DFT results

## single Mo adatom at a close-packed Mo(110) step with Al occupying half of the edge sites in alternation
RPBE results
remark: the same calculation in r2SCAN+rVV10 missed its lab check on barriers; the adatom is metastable, as it's lower once it enters or rearranges the surface; the added element's arrangement is assumed
hop barrier on the terrace at the top of the step: 0.580 eV
barrier to adatom hopping along the ascending step edge, on the lower terrace side: 0.673 eV
step-edge crossing barrier for a downward hop, referenced to the adatom at the upper edge: 1.943 eV
additional step-edge barrier for hopping down, taken as descent saddle energy minus terrace saddle energy: 1.734 eV
push-out barrier for step descent, from the upper edge: 0.655 eV
ESB for descent by exchange (descent transition state relative to terrace transition state): 0.446 eV

## gaseous WCp⁻, triplet, anion of: (cyclopentadienyl)tungsten
ωB97M-V//ωB97X-D3(BJ) results
remark: a ground state's spin is unsure
electronic spin-state splitting E_quintet − E_triplet: -0.01 eV
electronic energy of the septet relative to the triplet: 0.06 eV

## amorphous In-Ga-Zn oxide (In:Ga:Zn = 1:1:4), In atom (bonded to 5 O; 2.52 Å from the defect) at interstitial H (charge -1; as a hydroxyl; nearest metals Zn at 2.5 Å, In at 2.5 Å, Zn at 2.6 Å, Zn at 2.6 Å and In at 2.7 Å)
r²SCAN results
remark: not checked against measurements; a learned potential made the glass; it may ionize in a larger cell; metals trap two of the electrons, and in HSE06 such forms are almost never as stable as charge +1; includes a lasting rearrangement of the glass; without the cell's charged background, about 0.2 eV higher per unit of positive charge; with the core hole its sign may differ
initial-state In 1s binding energy relative to the average for indium in the defect-free film: 0.00 eV
initial-state contribution to the In 1s binding energy shift, referenced to the same atom with no defect present: 0.24 eV

## isolated slab with 6 metal-atom layers built from bulk ferroelectric Pca21 ZrO2 in the (001) orientation, polar axis c, with 1 × (3 O replaced by 2 N) on each face per 27 Å² cell, faces named by its polarization as cut
HSE06 on r2SCAN+rVV10 geometries results
remark: not checked against measurements; the film left that phase as it relaxed, and what it became depends on the search
area-normalized excess energy ΔE/2A (average of both faces, relative to the crystal and free NH3 and H2O at 0 K): 4.390 J/m^2
formation energy relative to bulk monoclinic P21/c and gas-phase NH3 and H2O at 0 K: 1281.6 meV per cation
E_vac at the face with positive polarisation charge referenced to E_vac at the face with negative polarisation charge: 0.60 eV

## low-density amorphous structure of InGaZnO4 at 5.53 grams per cubic centimetre, Zn atom (neighbours O at 1.98, 2.03, 2.05 and 2.09 Å; H at 1.78 Å; nearest metal Zn at 2.85 Å; 1.78 Å from the defect) at interstitial H (charge 0; as H on metal; nearest metals Zn at 1.8 Å, In at 2.2 Å, In at 3.0 Å, Zn at 3.1 Å and Zn at 3.3 Å)
r²SCAN results
remark: a learned potential made the glass; the structure isn't a minimum in HSE06; the isotropic part lacks core polarization; this form is never the stable one in HSE06
isotropic part of the ⁶⁷Zn hyperfine interaction: -42.1 MHz
principal value of A(⁶⁷Zn) with the smallest magnitude: -32.9 MHz
principal value of A(⁶⁷Zn) with the second-largest magnitude: -39.5 MHz
principal ⁶⁷Zn hyperfine coupling constant of largest magnitude: -54.0 MHz

## aqueous cleavage of the Si-O bond of Si(OH)2-O in the ring Si(OH)2O(Si(OH)2O) (a cluster model of strained SiO2) by OH⁻, plus 3 explicit H2O, etchant conc. 1 M, proceeding associatively
DLPNO-CCSD(T)/CBS//B3LYP-D4 plus ωB97M-V/SMD solvation results
remark: this method missed its lab check; the change with temperature is unreliable
decadic logarithm of the Eyring–Polanyi rate per bond in s⁻¹ at 80 °C with etchant at 1 mol dm⁻³: 5.5

## amorphous In2O3, O atom (bonded to 3 In; 2.73 Å from the defect) at an O vacancy holding two H (charge +2; as one H on metal and a hydroxyl; the missing O was bonded to 4 In; nearest metals In at 1.9 Å, In at 2.2 Å, In at 2.3 Å, In at 2.5 Å and In at 3.7 Å)
HSE06 on r2SCAN geometries results
remark: such values missed their lab check; a learned potential made the glass
NQCC C_Q for ¹⁷O: 4.71 MHz

## Al2O3 on cation-terminated In0.5Ga0.5As(001), O atom (bonded to 3 Al at 1.76 to 1.90 Å; 4.1 Å from the defect's centre; 2.8 Å into the amorphous Al2O3 from the interface) at an O vacancy (charge 0; 5.8 Å into the amorphous Al2O3 from the interface) in a stack
HSE06 ΔSCF results
remark: atoms' shifts narrowly missed their lab check; one small model of the interface; the alloy is an ordered stand-in
O 1s binding energy shift relative to the average inside the defect-free amorphous Al2O3: -0.61 eV

## gas-phase dissociative electron attachment e⁻ + SiMe3(NiPr2) → SiMe3⁻ + NiPr2
PBE0-D3(BJ)//ωB97X-D3(BJ) results
remark: not checked against measurements
0 K thermochemical threshold energy: 2.99 eV

## amorphous SiO2 with 4.1 OH per 100 Å² of surface, tricarbonyl(2,3-dimethylbutadiene)ruthenium adsorbed on a full inhibitor layer of trimethoxy(propyl)silane (bound by Si(nPr)(OMe)3 + H* → SiC5H13O2* + CH4O; 2.8 per nm²), 1.45 nm² periodic slab model
transition-state theory on optB88-vdW//r2SCAN+rVV10 results
remark: not checked against measurements; one patch of a glass that a learned potential made; the slab has a lower form; with estimated vibrations
decadic logarithm of the molecular desorption rate constant in s⁻¹ at 150 °C: 10.5
decadic logarithm of the molecular desorption rate constant in s⁻¹ at 250 °C: 12.0
decadic logarithm of the molecular desorption rate constant in s⁻¹ at 350 °C: 13.0

## an isolated pair of neutral Mn and W atoms, lowest electronic state found, positive if the W end is positive
scalar-relativistic r2SCAN results
dipole moment at a separation of 1.3 Å: 0.08 D
dipole moment at a separation of 1.4 Å: 0.04 D
dipole moment at a separation of 1.5 Å: 0.02 D
dipole moment at a separation of 1.6 Å: -0.03 D
dipole moment at a separation of 1.8 Å: -0.33 D
dipole moment at a separation of 2 Å: -0.87 D

## rutile-structured TiO2 with 2 lanthanum substituted for titanium and 1 missing oxygen atom per 8 formula units, lowest-energy site configuration examined, film of (110) orientation biaxially strained to +2%, P1 space group, axes as in ideal rutile with b ≥ a, single domain at 0 K with the cell held fixed
PBEsol results
remark: the same calculation in r2SCAN+rVV10 missed its lab check; the rutile cell is partly reconstructed; for one orientation of the dopants; undoped rutile TiO2 comes out much too soft
⟨ε_s⟩: 29.9
total (electronic + ionic) out-of-plane dielectric constant: 14.0
ε_a(0): 31.0
static permittivity ε_b: 32.3
total (ionic + electronic) dielectric constant in the c direction: 26.3

## gaseous S2, name: disulfur
r2SCAN-D4//ωB97X-D3(BJ) results
remark: not checked against measurements
vertical IP: 9.62 eV
EA (vertical): 1.30 eV
VDE of the anion: 1.62 eV

## the reaction Co(Me-amd)* → Co(CH3NC(CH2)NCH3)* + H* on Si-terminated CoSi2(111), Me-amd: N,N'-dimethylacetamidinate
rev-vdW-DF2 results
remark: this method puts whole depositions too far uphill
reaction energy at infinite separation of the adsorbed species: 0.83 eV

## W (110), bare, methoxo(methyl)bis(methylcyclopentadienyl)hafnium adsorbed on a full inhibitor layer of pyridine (bound by pyridine → C5H4N* + ½ H2; 4.7 per nm²), less one molecule per cell,, 1.48 nm² periodic slab model
transition-state theory on optB88-vdW//r2SCAN+rVV10 results
remark: not checked against measurements; the reference layer relaxed to a lower form; with estimated vibrations
Arrhenius parameter E_a of molecular desorption at 250 °C: 0.96 eV
decadic logarithm of the molecular desorption rate constant in s⁻¹ at 150 °C: 7.3
decadic logarithm of the molecular desorption rate constant in s⁻¹ at 250 °C: 9.5
decadic logarithm of the molecular desorption rate constant in s⁻¹ at 350 °C: 11.0

## TiN(001)–amorphous HfO2–TiN(001) junction with O added at an areal density of 5.2 nm⁻², added B atom (bonded to 3 O at 1.36 to 1.42 Å; 2.4 Å into the amorphous HfO2 from the electrode's outer plane) at interstitial B (2.4 Å into the amorphous HfO2 from the electrode's outer plane) in a stack
r2SCAN ΔSCF results
remark: atoms' shifts narrowly missed their lab check; one small model of the interface; the stack has a lower, rebuilt form; includes a wider rearrangement of the stack; the oxide's binding energies are probably too high
binding energy of the boron 1s core level from the Fermi energy, calibrated using one experimental line: 192.15 eV